Simulation summary

compound & symmetry & system & functional & remark & result \\
\hline
monoclinic SnGe2SiO8 & C2/m & Ga_{Sn}, 1 out of 4 & SCAN & doubtful: it includes the strain energy of another functional's geometry & substitutional energy 0.9 eV \\
orthorhombic Zr4CrN5 & Immm & (010) surface plane, 4.5 Å thick layer & GGA-PBEsol & doubtful & degree of spin polarisation around EF -10.87 % \\
β-GaS & - & atomically thin sheet, 3 ML & DFT-LDA & - & E_vac − E_CBM 4.3 eV \\
fcc Rh & - & - & GGA-PBE & - & average DOS within approximately ±0.4 eV of the Fermi level 1.345 states/eV per atom \\
monoclinic Sc3AlN4 & C2/m & V_{Sc}× (site 2 of 2), 32-atom host supercell & GGA-PBE & doubtful & net spin magnetisation per cell 0.197 Bohr magnetons; max. atomic spin moment ms 0.087 Bohr magnetons \\
Na2HgSI & P4/mmm & - & GGA-PBEsol & - & calculated band-gap energy 0.0 eV \\
cubic Ag4IBr3 & Pm-3m & - & GGA-PBEsol & - & atomic volume 24 Å3/atom \\
orthorhombic Hf4ZrC4N & Imm2 & - & PET-MAD-S 1.6 (machine-learned potential) & - & aggregate shear-wave velocity VS 3.834 km s⁻¹; Debye temperature from elastic constants 543.1 K \\
hexagonal W3MoS4Se4 & P-6m2 & P_{Se} (next to 3 Mo), 1 out of 12 & PET-OMAD-S (machine-learned potential) & doubtful: it includes the strain energy of another functional's geometry & substitutional energy 1.0 eV \\
rhombohedral GeSb2STe3 & R3m & - & rev-vdW-DF2 & - & heat of formation -0.2 eV/atom \\
ZnCl2 & Pna21 & (010) surface, 7.8 Å film & HSE06@PBE & - & calculated band-gap energy 5.3 eV \\
Sn2Ge2SSe3 & Pm & sheet, 1 layer & GGA-PBE & - & electron effective mass m* 0.21 m_e \\
rhombohedral GaAl2InO6 & R3 & - & DFT-LDA & - & electron effective mass m* 0.30 m_e \\
Fe2PtPd & Pmmm & (110) surface, 8.7 Å film & revPBE & - & net magnetization 1.7 Bohr magnetons per atom \\
tetragonal Mn6Fe6Ga2AsP & I-42m & - & GGA-PBE & - & average DOS within approximately ±0.4 eV of the Fermi level 0.709 states/eV per atom; degree of spin polarisation around EF -3.27 %; max. atomic spin moment ms 2.038 Bohr magnetons \\
orthorhombic AlOCl & Pmmn & atomically thin sheet, 3 ML & r2SCAN+D3(BJ) & - & cleavage energy Ecl 0.3 J/m^2 \\
V6IrCo & Pm-3 & Fe substituting for Co, 1 in 4 & TPSS & - & average DOS within approximately ±0.4 eV of the Fermi level 0.875 states/eV per atom \\
tetragonal CaYAsS & P4/mmm & - & GGA-PBE & - & average DOS within approximately ±0.2 eV of the Fermi level 0.034 states/eV per atom \\
rhombohedral Al5P3As2 & R3m & Sn_{As} (site 1 of 2), 1 out of 8 & GGA-PBEsol & - & cell length a 3.931 Å; unit-cell edge length c 48.62 Å; average distance from the dopant site to its 4 nearest neighbors 2.593 Å; volumetric strain based on volume per atom 1.243 % \\
orthorhombic Pb3SSe2 & Immm & - & HSE06 hybrid DFT & - & calculated smallest valence-to-conduction band gap at the same k-point 0.875 eV \\
AgIn & - & (100)-oriented film, film thickness ~7 Å, plane indexed on the ordered lattice, Sn replacing the outermost In atoms & GGA-PBE & - & WF 4.2 eV \\
ilmenite MgSnO3 & - & (11-20) surface plane, 8.0 Å thick layer & revPBE+D3(BJ) & - & ionization potential (IP) 6.4 eV \\
monoclinic YNbO4 & P2/c & (001) surface plane, 7.9 Å thick layer & HSE06@PBE & - & E_vac − E_CBM 2.8 eV \\
trigonal TaNb3S4Se4 & P3m1 & N_{S} (site 1 of 4), 8.33% N doping & GFN1-xTB (tight binding) & - & average DOS within approximately ±0.4 eV of the Fermi level 0.961 states/eV per atom \\
Mg2Ga3AlO8 & Cm & - & TPSS & - & calculated widest band gap in the vicinity of the Fermi level 2.709 eV; calculated energy gap between occupied and unoccupied states 2.709 eV \\
tetragonal MgTaNbO6 & P-421m & - & GGA-PBEsol & - & cell length a 4.727 Å; unit-cell edge length c 9.165 Å; mass density 6.392 g cm⁻³; mean distance to the closest neighbouring atom 1.987 Å; min. internuclear distance 1.966 Å \\
rhombohedral HfSn3Se8 & R-3m & P_{Se} (next to 3 Sn), 1 out of 16 & GGA-PBE & doubtful & average DOS within approximately ±0.4 eV of the Fermi level 0.312 states/eV per atom \\
cubic MgZnAl4O8 & F-43m & - & revPBE+D3 & doubtful: it includes the strain energy of another functional's geometry & enthalpy of mixing ΔH_mix from the Fd-3m end members ZnAl2O4 and MgAl2O4 -1.280 meV/atom \\
rammelsbergite (NiAs2) & Pnnm & (100) surface, 11.7 Å film & GGA-PBE & - & specific surface energy 1.2 J/m^2 \\
tetragonal Pt6GaSn & P4/mmm & - & GGA-PBEsol & - & average DOS within approximately ±0.4 eV of the Fermi level 0.440 states/eV per atom \\
InGa4As3Sb2 & Cm & - & PET-OMAD-S (machine-learned potential) & without LO-TO splitting & highest phonon wavenumber at q = 0 (without LO–TO splitting) 243 cm^-1 \\
triclinic SbI3Cl5F3 & P1 & - & r2SCAN+D3(BJ)-ATM & doubtful & hole effective mass (harmonic mean over directions) 5.640 m_e \\